First-principles data

Q: What does LDA give for the (11-20) surface of Hf2Zr2C3N [R-3m] (6.5 Å film)?
A: The electron work function is 3.0 eV.

Task: estimate the PBE result for TiTaRuCo(110) [P4mm] (thickness t = 8.7 Å).
Answer: electron work function 4.4 eV

Q: What does PBE+D3(BJ) give for a sheet of W2ReS6 [Cm] (1 layer)?
A: The electron work function is 4.0 eV.

Q: What does r2SCAN give for Ti2HfCN2(010) [Imm2] (thickness t = 8.7 Å)?
A: The electron work function is 2.9 eV.

Task: estimate the PBEsol result for LaCu2Ge2(100) [I4/mmm] (thickness t = 8.5 Å).
Answer: electron work function 4.0 eV

Task: estimate the optB88-vdW result for WMoC(010) [Pna21] (thickness t = 9.1 Å).
Answer: electron work function 4.4 eV

Task: estimate the r2SCAN result for LiRh2As(110) [Fm-3m] (thickness t = 6.2 Å).
Answer: electron work function 3.8 eV

Task: estimate the PBE result for a free-standing 2D crystal of ordered FeS0.5Te0.5 (remark: doubtful).
Answer: electron work function 4.8 eV

Task: estimate the r2SCAN result for LuIn3(111) [Pm-3m] (thickness t = 7.8 Å).
Answer: electron work function 4.0 eV

Q: What does PBEsol give for the Pb_In defect in a sheet of InTe (Pb doping level: 25%) (remark: doubtful: the k-mesh, or the interpolation on it, may be too coarse)?
A: The electron work function is 4.5 eV.

Q: What does RPBE give for Cu2HfP2(10-11) [P-3m1] (thickness t = 8.6 Å)?
A: The electron work function is 5.1 eV.

Q: What does PBE give for NiCoO2(11-20) [R-3m] (thickness t = 7.0 Å)?
A: The electron work function is 4.3 eV.

Q: What does PBE give for the (11-20) surface of MnCoPb [P63/mmc] (4.5 Å film)?
A: The electron work function is 4.0 eV.

Q: What does LDA give for Pt2S2SeTe(010) [Cm] (thickness t = 5.6 Å)?
A: The electron work function is 5.6 eV.

Task: estimate the AM05 result for HfN(10-10) [P63/mmc] (thickness t = 13.6 Å).
Answer: electron work function 3.1 eV
When HfN (Fm-3m) is measured, the work function is 3.7 eV.

Task: estimate the PBEsol result for Mn2ZnS3(001) [Immm] (thickness t = 10.7 Å) (remark: not the ground state).
Answer: electron work function 4.3 eV

Task: estimate the PBEsol result for Ca2Au2Pb(100) [P4/mbm] (thickness t = 4.0 Å).
Answer: electron work function 3.4 eV

Q: What does optB88-vdW give for a film, in (110) orientation, of TaC (around 8 Å in thickness)?
A: The electron work function is 4.5 eV.

Q: What does PBE give for a film, in (010) orientation, of FeSb2 (approximately 10 Å thick, with P on the outermost Sb sites)?
A: The electron work function is 4.6 eV.

Task: estimate the PBE result for the neutral Te_Ge defect in a sheet of GaGeTe (calculated in a cell of 24 atoms) (remark: doubtful).
Answer: electron work function 4.0 eV

Q: What does RPBE give for a free-standing 2D crystal of ordered Ta0.5Nb0.5S2 [P2/m] (2L)?
A: The electron work function is 5.2 eV.

Task: estimate the PBE result for Hf5CN4(110) [I4/m] (thickness t = 10.2 Å).
Answer: electron work function 2.7 eV

Task: estimate the PBE result for ScHf4N5(001) [I4/m] (thickness t = 4.5 Å).
Answer: electron work function 2.8 eV

Q: What does PBEsol give for PdNiGe2(010) [Pmn21] (thickness t = 11.2 Å)?
A: The electron work function is 4.6 eV.